Computed values

Task: estimate the GW (G₀W₀@PBEsol) result for K3In2I5 [C2/m].
Answer: theoretical band gap 3.34 eV

Task: estimate the MS2 result for AuAsSe [Cm].
Answer: theoretical band gap 0.00 eV

Q: What does DFT (LDA) give for Rb3TeO3F3 [R3] (on the lattice of Cs3TeO3F3)?
A: The theoretical band gap is 2.32 eV.

Q: What does hybrid DFT (HSE06) give for AlBN2 [R3m] (+2.25% shear strain between [1-100] and [0001])?
A: The theoretical band gap is 4.12 eV.

Q: What does r2SCAN+rVV10 give for Zn2P [Fm-3m]?
A: The theoretical band gap is 0.00 eV.

Q: What does DFT (r2SCAN) give for MgLaNi2P2 [P-3m1]?
A: The theoretical band gap is 0.00 eV.

Q: What does hybrid DFT (HSE06) give for stannite-type Cu2CdSnSe4?
A: The theoretical band gap is 0.62 eV.
Experiment gives it a band gap of 0.96 eV (tetragonal).

Q: What does GAM give for YLuSbTe [C2/m]?
A: The theoretical band gap is 0.00 eV.